First-principles data

crystal; symmetry; system; functional; remark; result
[Mg(OH)2(H2O)4] (solvent: water); -; octahedral coordination, spin singlet; ωB97M-V/SMD//B3LYP-D4 with 12 explicit outer waters; -; mean IAO-derived total charge carried by the outer-shell waters -0.20 e
negative-ion formation pathway In(OAc) + e⁻ → OAc⁻ + In in the gas phase; -; -; r2SCAN-D4//ωB97X-D3(BJ); not checked against measurements; thermodynamic threshold (T = 0 K) 1.23 eV
Mo2N; I41/amd; free-standing 0.79 nm thick (001) film, 12 atomic layers, 300 K, current along the less conductive in-plane <100> axis; PBEsol + non-self-consistent spin-orbit coupling on rescaled r2SCAN geometries; not checked against measurements; "width-normalised ballistic conductance for a chemical potential shift of -0.2 eV 6.65 G₀/nm; width-normalised ballistic conductance for a chemical potential shift of -0.1 eV 5.08 G₀/nm; width-normalised ballistic conductance for a chemical potential shift of +0.1 eV 4.25 G₀/nm; width-normalised ballistic conductance for a chemical potential shift of +0.2 eV 4.92 G₀/nm"
amorphous Al2O3 with 7.2 OH per nm²; -; "reaction O-H* + WF6 → O-WF5* + HF at a full inhibitor layer of aniline (bound by aniline + OH* → C6H6N* + H2O; 4.5 per nm²), 1.11 nm² cell, gas at 10 Pa"; transition-state theory on optB88-vdW//r2SCAN+rVV10; "not checked against measurements; a higher saddle may lie on the way; an unconfirmed saddle; one patch of a glass that a learned potential made; the slab has a lower form; with estimated vibrations"; base-10 logarithm of the unimolecular rate constant from the adsorbed state in s⁻¹ at 400 °C -8.0
a-InGaZnO4 (low density, 5.24 g/cc); -; "O atom (bonded to 2 Ga and 1 Zn; 3.35 Å from the defect) at an O vacancy holding one H (charge +1; as H on metal; the missing O was bonded to 2 In and 1 Zn; nearest metals In at 2.0 Å, In at 2.1 Å, Zn at 2.2 Å, Zn at 3.1 Å and Ga at 3.2 Å)"; HSE06 on r2SCAN geometries; "such values missed their lab check; a learned potential made the glass"; NQCC C_Q for ¹⁷O 5.09 MHz
tetragonal tungsten silicide; -; (101)-oriented single crystal, current direction [010], completely diffuse boundary scattering at the surfaces; r2SCAN + a Boltzmann size-effect model; "not checked against measurements; its bulk resistivity comes from a calculation that missed its lab check"; "resistivity at 295 K for a film thickness of 5 nm 60.8 uOhm cm; resistivity at 295 K for a film thickness of 10 nm 39.3 uOhm cm; resistivity at 295 K for a film thickness of 20 nm 26.9 uOhm cm"
single Cu adatom on Cu(100) at an I coverage of 0.25 ML; -; -; r2SCAN+rVV10; "this method missed its lab check on metal adatoms; the added element's arrangement is assumed"; adsorption energy referenced to the isolated gas-phase atom (negative if bound) -3.409 eV
amorphous HfO2 with 6.7 OH per nm²; -; "reaction Ta(NMe2)5 → Ta(NMe2)4* + NMe2* (with one of the surface's OH pulled off it and onto the Ta, so that the unit has no bond to the surface; Ta(NMe2)5 = pentakis(dimethylamido)tantalum), 1.19 nm² cell"; r2SCAN+rVV10; "this method missed its lab check on barriers; a lower, reacted state exists; one patch of a glass that a learned potential made"; surface reaction barrier starting from the adsorbed state 1.03 eV
amorphous In-Zn oxide (In:Zn = 5:1); -; "O atom (bonded to 3 In and 1 Zn; 2.82 Å from the defect) at an O vacancy holding one H (charge +1; as H on metal; the missing O was bonded to 4 In; nearest metals In at 2.2 Å, In at 2.3 Å, In at 2.5 Å, In at 2.7 Å and Zn at 2.9 Å)"; r2SCAN; "such values missed their lab check; a learned potential made the glass; the sign means little, as η is near 1"; "NQCC C_Q for ¹⁷O -1.93 MHz; EFG tensor asymmetry 0.90"
a free-standing (-111) film of 4 cation layers cut from monoclinic (P21/c) Hf0.5Zr0.5O2; -; Hf and Zr in alternate planes, bare; HSE06 on r2SCAN+rVV10 geometries; "not checked against measurements; the k-mesh can miss a band edge"; electron affinity from the bulk CBM, averaged over both surfaces 2.55 eV
amorphous phase of In-Ga-Zn-O with 2:1:1 cation stoichiometry; -; "In atom (neighbours O at 2.19, 2.20, 2.21, 2.21, 2.23 and 2.29 Å; nearest metal Zn at 3.25 Å; 3.28 Å from the defect) at interstitial H (charge 0; as H on metal; nearest metals Zn at 1.8 Å, Zn at 1.9 Å, In at 2.0 Å, Zn at 2.4 Å and Ga at 3.2 Å)"; r2SCAN; "a learned potential made the glass; this method's Ga and In couplings were 30 to 70% too small in two measured radicals; the isotropic part lacks core polarization; this form is never the stable one in HSE06"; "isotropic hyperfine interaction with the indium-115 nucleus -36.7 MHz; ¹¹⁵In HFCC (smallest-magnitude principal component) -36.1 MHz; intermediate-magnitude principal value of the ¹¹⁵In hyperfine tensor -36.6 MHz; A_max(¹¹⁵In) (hyperfine principal value of largest magnitude) -37.5 MHz"
self-trapped holes (a peroxide at charge +2) in amorphous Ga-Zn oxide (Ga:Zn = 1:5); -; -; DD-PBE0; "a learned potential made the glass; not checked against measurements, and a related check on crystals missed"; "(+2/0) transition level standard deviation over sites at the upper edge of the valence band 0.13 eV; s.d. across sites at the valence band maximum of the transition energy level ε(+2/0), with the VBM as the energy zero 0.12 eV"